amorphous Si54H46 (mass density 1.951 g cm⁻³) | r2SCAN+rVV10 (remark: a learned potential made the glass) | high-frequency dielectric constant ε_∞ 8.62 | static relative permittivity 10.6